Simulation summary

We ran r2SCAN+rVV10 on Pm-3m TiRe(111) on P4/nmm WO3(001) (remark: this method failed a lab check: work of separation) and found that its work per unit area to separate the interface into two free surfaces is 2.67 J m-2.

We ran r2SCAN+rVV10 on α-NdB3O6(10-1) on an orthorhombic InGaN2(100) [wurtzite (11-20)] substrate and found that its work per unit area to separate the interface into two free surfaces is 1.06 J m-2, its shortest interfacial contact distance is 1.57 Å and its interface dipole barrier is -0.67 eV.

When cubic CoAl(100) on a monoclinic ZrS3(001) substrate is calculated with r2SCAN+rVV10 (remark: this method failed a lab check: work of separation), the work per unit area to separate the interface into two free surfaces is 2.92 J m-2.

We ran r2SCAN+rVV10 on Ni(111) on CaF2(110) (remark: this method failed a lab check: a work of adhesion's change between two substrates) and found that its reversible work per unit area to separate the interface into two free surfaces is 0.57 J m-2, its adhesion energy Wad (capped at twice the metal's surface energy) is 0.57 J m-2 and its Young contact angle θY is 140 deg.

We ran r2SCAN+rVV10 on Cr(110) on Ta2C(0001) and found that its reversible work per unit area to separate the interface into two free surfaces is 5.35 J m-2, its adhesion energy Wad (capped at twice the metal's surface energy) is 5.35 J m-2 and its equilibrium interface separation deq is 2.31 Å.

We ran r2SCAN+rVV10 on orthorhombic ScSi(010) on a monoclinic ZnAs2(100) substrate (remark: this method failed a lab check: work of separation) and found that its work per unit area to separate the interface into two free surfaces is 1.33 J m-2.

We ran r2SCAN+rVV10 on orthorhombic Ag3Sn(100) on a SiC(111)B (F-43m) substrate (remark: this method failed a lab check: work of separation) and found that its work per unit area to separate the interface into two free surfaces is 2.71 J m-2.

We ran r2SCAN+rVV10 on monoclinic Pd5B2(100) on a tetragonal TiAl3(112) substrate and found that its work per unit area to separate the interface into two free surfaces is 3.75 J m-2, its shortest interfacial contact distance is 2.38 Å and its junction contact potential is 0.23 eV.

We ran r2SCAN+rVV10 on Fm-3m NiSi2(111) on Fd-3m LiGa(111) and found that its work per unit area to separate the interface into two free surfaces is 1.44 J m-2, its shortest interfacial contact distance is 2.50 Å and its junction contact potential is 1.43 eV.

When Cm AlGa3N4(010) [wurtzite (11-20)] on Pnnm FeSe2(001) is calculated with r2SCAN+rVV10, the work per unit area to separate the interface into two free surfaces is 0.87 J m-2, the shortest interfacial contact distance is 1.92 Å and the interface dipole barrier is -0.07 eV.

When tetragonal FeNi(001) on a monoclinic Nb2Se(001) substrate is calculated with r2SCAN+rVV10, the work per unit area to separate the interface into two free surfaces is 2.25 J m-2, the shortest interfacial contact distance is 2.38 Å and the junction contact potential is 0.88 eV.

We ran r2SCAN+rVV10 on CuAl2-type FeSn2(110) on a hexagonal Nb2AlC(0001) substrate and found that its work per unit area to separate the interface into two free surfaces is 3.58 J m-2, its shortest interfacial contact distance is 2.74 Å and its junction contact potential is -0.36 eV.

We ran r2SCAN+rVV10 on AlB2-type ThNi2(10-11) on a B2 HoMg(110) substrate and found that its work per unit area to separate the interface into two free surfaces is 2.56 J m-2, its shortest interfacial contact distance is 2.56 Å and its junction contact potential is -0.52 eV.

We ran r2SCAN+rVV10 on P63/mmc Ta2AlC(0001) on Pmc21 InGaN2(100) [wurtzite (11-20)] (remark: this method failed a lab check: work of separation) and found that its work per unit area to separate the interface into two free surfaces is 4.03 J m-2.

When cubic CsCl(110) on an orthorhombic Sb2Se3(100) substrate is calculated with r2SCAN+rVV10, the work per unit area to separate the interface into two free surfaces is 0.26 J m-2, the shortest interfacial contact distance is 3.40 Å and the interface dipole barrier is -0.73 eV.

We ran r2SCAN+rVV10 on AlB2-type YSi2(10-11) on a monoclinic Ta2O5(100) substrate (remark: this method failed a lab check: work of separation) and found that its work per unit area to separate the interface into two free surfaces is 0.87 J m-2.

When trigonal Pr2O2S(0001) on a hexagonal WS2(0001) substrate is calculated with r2SCAN+rVV10, the work per unit area to separate the interface into two free surfaces is 0.41 J m-2, the shortest interfacial contact distance is 2.95 Å and the interface dipole barrier is -0.07 eV.

When Pd(001) on zinc blende-structured BN(110) is calculated with r2SCAN+rVV10 (remark: this method failed its lab check), the reversible work per unit area to separate the interface into two free surfaces is 1.82 J m-2, the adhesion energy Wad (capped at twice the metal's surface energy) is 1.82 J m-2 and the Young contact angle θY is 98 deg.

We ran r2SCAN+rVV10 on C2/m AlNbO4(110) on I-42m Cu2ZnGeS4(110) and found that its work per unit area to separate the interface into two free surfaces is 0.88 J m-2, its shortest interfacial contact distance is 1.94 Å and its interface dipole barrier is -0.08 eV.

We ran r2SCAN+rVV10 on rhombohedral Ni3C(10-14) on a cubic RuAl(100) substrate and found that its work per unit area to separate the interface into two free surfaces is 4.85 J m-2, its shortest interfacial contact distance is 1.97 Å and its junction contact potential is 0.26 eV.

When Mg(0001) on CoSi(110) is calculated with r2SCAN+rVV10, the reversible work per unit area to separate the interface into two free surfaces is 2.02 J m-2, the adhesion energy Wad (capped at twice the metal's surface energy) is 1.33 J m-2, the Young contact angle θY is 0 deg and the equilibrium interface separation deq is 1.69 Å.

When Cmcm HfGe2(021) on F-43m GaAs(110) is calculated with r2SCAN+rVV10 (remark: this method failed a lab check: work of separation), the work per unit area to separate the interface into two free surfaces is 0.80 J m-2.

We ran r2SCAN+rVV10 on orthorhombic LaYO3(100) on an orthorhombic Rh2S3(001) substrate and found that its work per unit area to separate the interface into two free surfaces is 1.61 J m-2, its shortest interfacial contact distance is 2.13 Å and its interface dipole barrier is -2.10 eV.

We ran r2SCAN+rVV10 on trigonal Ag2F(01-11) on a zircon-type HfSiO4(100) substrate (remark: this method failed a lab check: work of separation) and found that its work per unit area to separate the interface into two free surfaces is 1.08 J m-2.

When P63/mcm Sc5Si3(10-10) on Pm-3m BaNbO3(110) is calculated with r2SCAN+rVV10, the work per unit area to separate the interface into two free surfaces is 2.24 J m-2, the shortest interfacial contact distance is 2.02 Å and the junction contact potential is 0.12 eV.

We ran r2SCAN+rVV10 on tetragonal Pb2ZrTiO6(110) [perovskite (100)] on a cubic KMgF3(100) substrate and found that its work per unit area to separate the interface into two free surfaces is 1.49 J m-2 and its shortest interfacial contact distance is 2.17 Å.

We ran r2SCAN+rVV10 on rhombohedral RbLaS2(10-14) on a trigonal PtS2(0001) substrate and found that its work per unit area to separate the interface into two free surfaces is 0.38 J m-2, its shortest interfacial contact distance is 3.28 Å and its interface dipole barrier is -0.75 eV.

We ran r2SCAN+rVV10 on body-centered tetragonal In(101) on a hexagonal MnBi(10-10) substrate and found that its work per unit area to separate the interface into two free surfaces is 0.97 J m-2, its shortest interfacial contact distance is 2.87 Å and its junction contact potential is -0.44 eV.

When Li(110) on Ta2C(01−11) (anti-CdI2 structure) is calculated with r2SCAN+rVV10, the reversible work per unit area to separate the interface into two free surfaces is 2.13 J m-2, the adhesion energy Wad (capped at twice the metal's surface energy) is 1.10 J m-2, the Young contact angle θY is 0 deg and the equilibrium interface separation deq is 2.15 Å.

We ran r2SCAN+rVV10 on Pt(111) on RuO2(101) and found that its reversible work per unit area to separate the interface into two free surfaces is 1.95 J m-2, its adhesion energy Wad (capped at twice the metal's surface energy) is 1.95 J m-2, its Young contact angle θY is 94 deg and its equilibrium interface separation deq is 1.88 Å.

When delafossite PtCoO2(01-12) on a hexagonal InN(11-20) substrate is calculated with r2SCAN+rVV10 (remark: this method failed a lab check: work of separation), the work per unit area to separate the interface into two free surfaces is 1.83 J m-2.

When CoAl(110) on SrF2(111) is calculated with r2SCAN+rVV10 (remark: this method failed a lab check: a work of adhesion's change between two substrates), the reversible work per unit area to separate the interface into two free surfaces is 0.44 J m-2, the adhesion energy Wad (capped at twice the metal's surface energy) is 0.44 J m-2 and the Young contact angle θY is 147 deg.